First-principles data

Formula, Theory, Remark, Result
individual O atom on an uncovered TiN(100) substrate, r2SCAN+rVV10, the program warned about an electronic state, distance to the nearest Ti atom (at its lowest site) 1.63 Å; height above the clean surface's outermost atom (at its lowest site) 2.10 Å; Bader charge (at its lowest site) -0.95 e; magnitude of its Hirshfeld spin moment (at its lowest site) 0.00 μB
isolated Cu adatom on Ti(0001), PBEsol, the program warned about an electronic state, distance to the nearest Ti atom (at the easiest hop's saddle) 2.50 Å; height above the clean surface's outermost atom (at the easiest hop's saddle) 1.82 Å; magnitude of its Hirshfeld spin moment (at the easiest hop's saddle) 0.02 μB
a single Ti adatom on one layer of pseudomorphic Ti on Ta(110), PBEsol, functionals disagree on its spin; the added element's arrangement is assumed, distance to the nearest Ti atom (at its lowest site) 2.12 Å; height above the clean surface's outermost atom (at its lowest site) 1.85 Å; Bader charge (at its lowest site) -0.12 e; magnitude of its Hirshfeld spin moment (at its lowest site) 0.42 μB
single ruthenium adatom on Cu(100) whose surface layer is a quarter Ti, PBEsol, the added element's arrangement is assumed, distance to the nearest Ti atom (at the easiest hop's saddle) 2.35 Å; height above the clean surface's outermost atom (at the easiest hop's saddle) 1.34 Å; Bader charge (at the easiest hop's saddle) -0.66 e; magnitude of its Hirshfeld spin moment (at the easiest hop's saddle) 0.02 μB